At the PBEsol level, Mn substituting for Co (12-fold site) in Co21B6Sn2 (Fm-3m) (1 in 21) shows a lattice constant a of 10.41 angstrom, an average bond length at the dopant site (12 nearest neighbors) of 2.471 angstrom and a volume change per atom of -0.647 %.
At the HSE12s level, a sheet of Mo3S3SeTe2 (Cm) (1 layer) (remark: doubtful) shows an electron effective mass of 0.66 m_0.